{"formula": "pristine Ni(111)", "case": "ordered monolayer of the carboxylic acid C11H5F17O2 (R-COOH → RCOO* + ½ H2, R = 1H,1H,2H,2H-perfluorodecyl), molecules packed at 2.75 per nm², 1 to a cell", "xc": "rev-vdW-DF2", "remark": "not checked against measurements; uncertain by about 0.2 μB", "coating-induced spin moment change of the ferromagnetic slab [μB per molecule]": 0.1}
{"formula": "pristine Co(0001)", "case": "ordered monolayer of the carboxylic acid C13H23F3O2 (R-COOH → RCOO* + ½ H2, R = 12,12,12-trifluorododecyl), molecules packed at 3.17 per nm², 1 to a cell", "xc": "BEEF-vdW on rev-vdW-DF2 geometries", "remark": "not checked against measurements; uncertain by about 0.2 μB", "coating-induced spin moment change of the ferromagnetic slab [μB per molecule]": 0.1}